PBEsol ΔSCF on r2SCAN+rVV10 geometries predicts that an F atom (bonded to 2 In of the surface; one of 2 alike) of reacted ClF3 (split into Cl (on In and P), 2 × F (on In) and F (on P)) on bare InP(110) (coverage 0.68 per nm²) (remark: its lab check passed, but had no case like this; other products may be lower) has a F 1s binding energy (referenced to the vacuum level of the adsorbate-free surface, calibrated to one measured line) of 688.90 eV.

r2SCAN with half a core hole gives an O atom (of a hydroxyl; neighbours Ga at 1.87 Å (which has 4 O), In at 2.07 Å (6 O); H at 1.019 Å; 1.02 Å from the defect) at interstitial H (charge +1; as a hydroxyl; nearest metals Ga at 2.4 Å, In at 2.6 Å, In at 2.9 Å, In at 2.9 Å and In at 3.1 Å) in In-Ga-Zn oxide (amorphous, 3:2:1 metal atomic ratio) (1 eV broadening applied, energy calibrant: measured ZnO peak) (remark: such values missed their lab check; a learned potential made the glass; includes a lasting rearrangement of the glass) a photon energy at which the O K-edge absorption cross section first reaches 0.25 Mb of 533.36 eV, an E_centroid (O K-edge XAS, 528–548 eV) of 540.40 eV, a photon energy of the 1st of 3 absorption maxima at the oxygen K edge of 536.0 eV, an energy of the 2nd of 3 peaks in the O K-edge XANES of 538.5 eV and a photon energy at the 3rd of 3 O K-edge absorption maxima of 541.5 eV.

RPBE//rev-vdW-DF2 gives the surface step acac* + HI* → Hacac* + I* on Cu(111) (Hacac: acetylacetone (enol), acac: acetylacetonate) (remark: no saddle, as the path falls straight to the products) a proposed-path barrier height with the reactants adsorbed far apart as the zero of energy of 0.36 eV.

RPBE//rev-vdW-DF2 gives the reaction Mo(CH2CHCH2)Cp(CO)2* → Mo(CH2CHCH2)Cp(CO)* + CO* on Mo(321) precovered with 10.8 O per nm² (1.67 nm² cell) (remark: the barrier may be far too high, as the path may not begin at the reactant's lowest pose; the saddle has no imaginary mode on a rigid slab) an Ea,app (from the gas-phase reactant) of 3.55 eV.

HSE06 + transition-state theory with a kT/h prefactor gives an O vacancy near the interface of HfO2/SiO2 on Si(001) (model 2) (2.6 Å into the amorphous SiO2 from interface 1, the upper (001) face of Si against SiO2, total charge 0, reaction: Si-Si + H2O → Si-OH + H-Si) (remark: one path at one site in one model; may include a change elsewhere in the stack; not checked against measurements) a log₁₀ of the forward reaction rate (s⁻¹) including zero-point energy at 125 °C of 1.5, a log₁₀ of the forward reaction rate (s⁻¹) including zero-point energy at 400 °C of 6.4, a log10 of the backward rate constant in s⁻¹, including ZPE correction, at 125 °C of -30.6 and a log10 of the backward rate constant in s⁻¹, including ZPE correction, at 400 °C of -12.6.

HSE gives an Au-on-Zn substitution (Au_Zn) in ZnMgO2 (space group #26) (ordered phase of the alloy) a 0–0 transition energy for hole capture starting from charge state -1 of 2.15 eV, a Franck-Condon shift dFC for capture of a hole by a center of charge -1 of 0.85 eV, an average vibrational quantum for hole capture by a center of charge -1 of 47 meV, a classical barrier ΔEb for non-radiative hole capture in the -1 charge state of 0.49 eV, an emission peak energy for radiative hole capture in charge state -1 of 1.29 eV and a free-to-bound emission linewidth at 300 K (hole capture in charge state -1) of 0.56 eV.

HSE gives oxygen-vacancy–nitrogen complex near the interface of an amorphous SiO2 film on amorphous InGaZnO4 (3.1 Å deep in a-InGaZnO4, measured from interface 2) (remark: one site in one model; this method missed its lab check) an A_iso(14N) of the atom with the highest spin population, q = +2 of 31.8 MHz.

r2SCAN+rVV10 gives the band of the Mo-F stretch of F bonded to Mo (mixed with the Al-O stretch of OH bonded to two Al; the lower in wavenumber of 2 such; one mode per cell) at the reacting site before the step O-H* + O-MoF5* → (O)2MoF4* + HF (earlier: MoF6 binds at O-H and loses F as HF) on hydroxylated α-Al2O3(0001), with 15.3 bridging OH per nm² (1.4 nm² cell) (remark: such values missed their lab check in r2SCAN+rVV10; less sure, as it couples to atoms that were held) a harm. freq. of 577 cm⁻¹.

rev-vdW-DF2//r2SCAN+rVV10 predicts that the reaction Pd* + 2 Cl* + 2 Hacac(g) → Pd vacancy + Pd(acac)2(g) + 2 HCl(g) at a top Pd atom (originally bonded to 4 Cl) on α-phase PdCl2(110) (cell area 1.55 nm²) (remark: r2SCAN+rVV10 missed its lab check on which materials etch) has an overall reaction energy per atom removed of 3.31 eV.

r2SCAN+rVV10 gives Mg_5 on fully CH3-terminated Si(111) (one CH3 on each top Si atom) (most stable structure that is 3D or stands on the surface) a shortest intracluster Mg–Mg distance of 2.96 Å, a minimum distance to surface H atoms of 3.16 Å, a net atomic charge summed over the cluster, Bader method of 0.13 e, a total Hirshfeld spin moment of the cluster of 0.0 Bohr magnetons and an E_adh (vs. isolated cluster at its as-adsorbed geometry, positive if bound) of 0.42 eV.

transition-state theory on RPBE//r2SCAN+rVV10 predicts that the etch step F2(g) → F (on a further Ge) + F (on its neighbour Si and the site's own Ge), with the surface's Si-Ge (the named bond) parted (the first reaction of F2 near the Ge-Si back bond of (*Si)2(*SiF)GeF) on Si0.5Ge0.5(100)-(2×1) with one F per dimer atom (near the site: one Si atom starts bonded to Si at 2.35, Ge at 2.39, Ge at 2.40, Ge at 2.40 Å, 1.22 nm² cell) (remark: r2SCAN+rVV10 missed its lab check on barriers; another bond may react more easily; one random arrangement of the alloy) has a log10 of the reaction rate per free site (s⁻¹) from the gas at 1 Torr and 25 °C of -2.1, a log10 of the reaction rate per free site (s⁻¹) from the gas at 1 Torr and 250 °C of 0.2 and a log10 of the reaction rate per free site (s⁻¹) from the gas at 1 Torr and 600 °C of 1.5.

HSE gives a Si dangling bond (backed by three N) with P in place of the Si near the interface of SiO2 on Si3N4 (model 2) (2.3 Å deep in a-Si3N4, measured from interface 1) (remark: one site in one model; not checked against measurements) a passivation reaction energy (negative if exothermic) exchanging atoms with black P and Si (Fermi level at mid-gap of amorphous Si3N4) of 0.19 eV.

r²SCAN gives an O atom (bonded to 3 Ga; 2.84 Å from the defect) at an O vacancy holding one H (charge -1; as H on metal; the missing O was bonded to 1 In, 2 Ga and 1 Zn; nearest metals Ga at 1.7 Å, Zn at 2.1 Å, In at 2.3 Å, Ga at 2.6 Å and Ga at 3.4 Å) in In-Ga-Zn oxide (amorphous, 1:4:1 metal atomic ratio) (remark: not checked against measurements; a learned potential made the glass; metals trap two of the electrons, and in HSE06 such forms are almost never as stable as charge +1; includes a lasting rearrangement of the glass; without the cell's charged background, about 0.2 eV higher per unit of positive charge; with the core hole its sign may differ) an O 1s binding energy shift without final-state effects, relative to the O average in the defect-free film of 0.32 eV and a defect-induced initial-state shift in the O 1s binding energy of the same atom of 0.24 eV.

GGA-PBEsol predicts that Ru randomly substituted for Al in AlRu (space group #221) (starting from ferromagnetic order, with defects on 6% of aluminum positions, or 2.8 out of 100 sites in the crystal) has a DOS at EF of 0.79 states/(eV atom).

B3LYP-D4/C-PCM with 12 explicit outer waters predicts that aqueous [Ce(C2O4)(H2O)7]⁺ (capped square antiprismatic, doublet, ligand bound by 2 carboxyl O; ligand, in any protonation state: oxalate) has an average Ce–O(carboxyl) bond length of 2.518 Å, a mean Ce–O(water) bond distance of 2.652 Å, a number of hydrogen bonds donated to outer-sphere water molecules of 14 and a number of H-bonds accepted from outer-shell waters of 10.

r2SCAN+rVV10 gives the ligand transfer F* + Si(CH3)3(NMe2) → NMe2* + SiF(CH3)3, which hands NMe2 to a top Ga atom (originally bonded to 3 F and 2 O) on β-Ga2O3(010) slab with a fluorinated surface holding 11.6 F per nm² (cell area 1.37 nm²) (remark: not checked against measurements; includes a rearrangement after desorption; the surface is metastable, as it has a lower form) a desorption energy of the volatile product of -0.27 eV.

binary-encounter-Bethe (BEB) theory on G0W0 levels//ωB97X-D3(BJ) predicts that gaseous W(CO)5 (name: pentacarbonyltungsten) (remark: not checked against measurements) has an ionization rate constant Kiz for Maxwellian electrons at Te = 2 eV of 1e-15 m³/s, an ionization rate constant Kiz for Maxwellian electrons at Te = 3 eV of 5.8e-15 m³/s, an ionization rate constant Kiz for Maxwellian electrons at Te = 5 eV of 3e-14 m³/s and an ionization rate constant Kiz for Maxwellian electrons at Te = 10 eV of 1.4e-13 m³/s.

r2SCAN-D4//ωB97X-D3(BJ) predicts that the bimolecular gas-phase abstraction step Br + Ga(C2H5)3 → Ga(C2H4)(C2H5)2 + HBr has a molar reaction enthalpy ΔrH at T = 298 K of -11.0 kJ/mol.

DD-PBE0 on HSE06 geometries gives Al on Zr's site next to F on O's site in monoclinic ZrO2 (space group P21/c) (charge +1, spin 1/2, on the O site with 3 Zr at a mean 2.09 Å, about C1 symmetry, nucleus: O with 1 Al at 1.98 Å and 3 Zr at 2.15 to 2.34 Å, 2.68 Å from the atom with the most spin) (remark: a lower, rearranged state exists) an isotropic part of the ¹⁷O hyperfine tensor of -2.14 MHz, an electron–nuclear dipolar coupling constant T for ¹⁷O (A∥ = A_iso + 2T) of -4.29 MHz, an e²qQ/h for ¹⁷O of 1.17 MHz and a Voronoi spin population of the atom of 0.022 electrons.

ωB97X-D3(BJ) gives gaseous Ni(OOH)Cl a dipole moment of 2.64 D.

HSE06 + one-dimensional multiphonon theory predicts that P on Si's site next to interstitial O in alpha-quartz SiO2 (space group P3221) (net spin 0 μB at charge +1 and 1 μB at charge 0, in a metastable form at charge 0) (remark: a lower electronic state was found; one vibration describes it poorly; such values missed their lab check badly, and real capture can be far faster) has a hole-capture cross section of the 0 charge state at 300 K, direct multiphonon process of 7.5e-17 cm², a hole-capture cross section of the 0 charge state at 150 K, direct multiphonon process of 8.1e-18 cm², a hole-capture cross section of the 0 charge state at 450 K, direct multiphonon process of 2.4e-16 cm², a direct multiphonon rate coefficient for hole capture at T = 300 K into the defect with initial charge q = 0 of 4.3e-10 cm³/s and an activation energy of the hole capture cross section near 300 K for charge state 0 of 0.08 eV.

r²SCAN gives a vacancy of Ga next to interstitial H in zinc-blende GaSb (space group F-43m) (in its lowest form at each charge) (remark: not checked against measurements) an algebraically smallest eigenvalue of Pij, the elastic dipole tensor, in the -1 charge state with EF at the valence-band edge (positive if the crystal expands) of -7.7 eV, an intermediate principal value of the elastic dipole tensor (positive = expansive) for charge state -1, Fermi level at the VBM of -2.6 eV and a P_max(q = -1, EF = E_VBM), largest eigenvalue of the elastic dipole tensor (positive = expansion) of -1.9 eV.

ωB97M-V//ωB97X-D3(BJ) gives gaseous MnCp(CO)(NCMe)⁺ (cation of: (acetonitrile)(carbonyl)(cyclopentadienyl)manganese) (remark: a ground state's spin is unsure) a multiplicity of the electronic ground state of 6.

transition-state theory with Eckart tunneling on r2SCAN-D4//ωB97X-D3(BJ) gives the gas-phase silylation Hf(N(CH3)2)3Cp + Si2H6 → Hf(N(CH3)2)2(SiH3)Cp + SiH3N(CH3)2 (remark: not checked against measurements) a log₁₀[k∞(100 °C)/(cm³ molec⁻¹ s⁻¹)] of -30.0, a log₁₀[k∞(200 °C)/(cm³ molec⁻¹ s⁻¹)] of -27.3, a log₁₀[k∞(300 °C)/(cm³ molec⁻¹ s⁻¹)] of -25.5 and a log₁₀[k∞(400 °C)/(cm³ molec⁻¹ s⁻¹)] of -24.2.